DFT results

| crystal | symmetry | method | density of states within about 0.4 eV of the Fermi level [states/eV per atom] | spin polarisation near the Fermi level [%] | largest spin moment on one atom [μB] |
|---|---|---|---|---|---|
| GdTi2Ir2 | I4/mmm | HSE06 | 0.555 | 8.85 | 7.342 |